Computed values

Formula & Space group & Functional & E$_{vac}$ − E$_F$ [eV] \\
\hline
ZrCuSi(0 1 3) surface & #62 & r²SCAN & 4.05 \\
NiAs-type rhodium monotelluride(20$\bar{2}$1) surface & - & r2SCAN+rVV10 & 4.80 \\